crystal, case, theory, remark, result
gaseous Ti(SH)2, name: bis(sulfanyl)titanium, ωB97M-V//ωB97X-D3(BJ), "not checked against measurements; a ground state's spin is unsure; not a one-electron transition, so may not be a spectrum's first strong band", anion vertical detachment energy 1.44 eV
CH3C(O)CCHC(CCH)CH(C)CH2 adsorbed on the Ru(10-15) surface, -, rev-vdW-DF2, -, net Bader charge on the adsorbate -1.95 e; work function change on adsorption (one adsorbate per 1.69 nm²) -0.41 eV; highest harmonic wavenumber of the adsorbate 3035 cm-1
"one tantalum atom on an unsupported, defect-free monolayer of GaSe", -, r2SCAN+rVV10, "not checked against measurements; a trap on the path costs more to leave; the highest hop lies on one face, not in the crossing", barrier to pass through the sheet from where it lands 0.06 eV
N on O's site with added H near the interface of amorphous SiO2 on amorphous InGaZnO4 (model 2), 1.5 Å into the amorphous InGaZnO4 from interface 1, r2SCAN, one site in one model; the passivant doesn't stay bonded at the defect; its depth differs with its charge; this method missed its lab check, O-H bond length (charge state +4) 0.976 Å; harmonic O-H stretch wavenumber (charge state +4) 3534 cm-1; anharmonic O-H stretch wavenumber (charge state +4) 3310 cm-1; harmonic O-D stretch wavenumber (charge state +4) 2573 cm-1; anharmonic O-D stretch wavenumber (charge state +4) 2455 cm-1